alpha-quartz silicon(IV) oxide, nearest-neighbor P_Si–V_O pair, charge state +1 by DFT-r2SCAN -> Bader charge on a single Si atom at 1.8 Å from the defect centre 3.04 e, mean Bader charge per atom for 2 O atoms lying 1.9 Å from the defect center -1.56 e, Bader charge on a single O atom at 2.0 Å from the defect centre -1.58 e, Bader charge on a single O atom at 2.6 Å from the defect centre -1.61 e, Bader charge on a single O atom at 2.7 Å from the defect centre -1.60 e, Bader charge on a single O atom at 2.9 Å from the defect centre -1.61 e
Si(100)-(2×1) with every dimer capped by one OH and one H, the OH groups aligned on one side of the row, surface Si atom (bonded to H and 3 Si; 2.9 Å below the adsorbate-free surface's top heavy atom) beside reacted H2O2 (split into 2 × OH (on Si)), adsorbed at an areal density of 0.85/nm² by r2SCAN on r2SCAN+rVV10 geometries (remark: other products may be lower) -> ground-state QTAIM charge of Si 0.56 e, q_Bader(Si) with the core hole (hole charge included) -0.81 e